Computed values

At the r2SCAN level, orthorhombic Pd6NiAl2 (Fmmm) shows a D(E) averaged from about 0.2 eV below to about 0.2 eV above EF of 0.565 states/eV per atom.
According to r2SCAN, orthorhombic ordered In0.5Ga1.5AsBi (Pmm2) (lattice parameters set to InGa3As2Sb2 values) has a D(E) averaged from about 0.2 eV below to about 0.2 eV above EF of 0.021 states/eV per atom.
According to SCAN, cubic ZrOsCoGa (F-43m) (lattice parameters set to ZrFeCoGa values) has a D(E) averaged from about 0.2 eV below to about 0.2 eV above EF of 0.140 states/eV per atom and a maximum local spin moment of 0.000 μB.
According to r2SCAN, tetragonal La3Cu (P4/mmm) has a D(E) averaged from about 0.2 eV below to about 0.2 eV above EF of 1.367 states/eV per atom, a mean Fermi velocity ⟨vF⟩ of 3.321 10⁵ m/s and an E − E(Pnma) of 24.80 meV atom⁻¹.
According to LDA, BaYCrNiO5 (P4mm) has a D(E) averaged from about 0.2 eV below to about 0.2 eV above EF of 0.498 states/eV per atom, a spin polarization near the Fermi level of 68.82 % and a maximum local spin moment of 1.944 μB.
At the LDA level, W2GaC (P63/mmc) shows a D(E) averaged from about 0.2 eV below to about 0.2 eV above EF of 0.535 states/eV per atom.
According to LDA, cubic PtLi7 (Fm-3m) (+3% equibiaxial strain in (001), other strain components zero) (remark: doubtful: the k-mesh, or the interpolation on it, may be too coarse) has a D(E) averaged from about 0.2 eV below to about 0.2 eV above EF of 0.361 states/eV per atom.
According to PBEsol+U, tetragonal YCu2Si2 (I4/mmm) (16 GPa) has a D(E) averaged from about 0.2 eV below to about 0.2 eV above EF of 0.220 states/eV per atom.
At the r2SCAN+SOC level, VRh8 (I4/mmm) (at 3 GPa) shows a D(E) averaged from about 0.2 eV below to about 0.2 eV above EF of 1.010 states/eV per atom.
At the PBEsol level, SrCuO2 (Cmcm) (-1% uniaxial strain along [010]) shows a D(E) averaged from about 0.2 eV below to about 0.2 eV above EF of 0.734 states/eV per atom, a spin polarization near the Fermi level of -0.20 % and a maximum local spin moment of 0.041 μB.
At the LDA level, cubic TaCu3 (Fm-3m) shows a D(E) averaged from about 0.2 eV below to about 0.2 eV above EF of 0.365 states/eV per atom and a mean Fermi velocity ⟨vF⟩ of 4.491 10⁵ m/s.
At the r2SCAN+rVV10 level, MgNb3Ir2NiIn2 (Amm2) (on the lattice of MgZr3Ir2NiIn2) shows a D(E) averaged from about 0.2 eV below to about 0.2 eV above EF of 0.651 states/eV per atom.